DFT (r2SCAN) gives a substitutional O impurity at the P site complexed with the H interstitial in zincblende GaP (space group No. 216) (charge 0) a Bader charge of Ga (mean over 3 atoms 2.2 Å from the defect's centre) of 1.02 e, a Bader charge of Ga (one atom 2.5 Å from the defect's centre) of 0.78 e, a Bader charge of P (one atom 3.7 Å from the defect's centre) of -0.80 e, a Bader charge of P (mean over 3 atoms 3.9 Å from the defect's centre) of -0.80 e, a Bader charge of P (mean over 3 atoms 4.0 Å from the defect's centre) of -0.79 e and a Bader charge of Ga (mean over 3 atoms 4.6 Å from the defect's centre) of 0.80 e.